amorphous form of InGaZnO₄, In atom (bonded to 6 O; 2.56 Å from the defect) at interstitial H (charge +1; as a hydroxyl; nearest metals Zn at 2.5 Å, In at 2.6 Å, Ga at 3.0 Å, In at 3.0 Å and In at 3.2 Å) by DFT (r2SCAN) (remark: such values missed their lab check, which had only other elements; a learned potential made the glass; includes a lasting rearrangement of the glass) -> quadrupole coupling C_Q of ¹¹⁵In 132 MHz, field-gradient asymmetry η 0.49